Crystal & Symmetry & Functional & Result \\
\hline
CoGaMgNi & F$\bar{4}$3m & r2SCAN & colour parameter L* 79; a* coordinate in CIELAB color space 3; colour coordinate b* 10; chroma (C*$_{ab}$) 10 \\
O$_7$RaS$_2$ & P$\bar{1}$ & r2SCAN & energy above hull (E$_{hull}$) 0.0 meV atom⁻¹; cohesive energy 4.66 eV/atom; crystallographic density D$_x$ 4.21 g/cm³; formation energy with SOC -1.932 eV/atom \\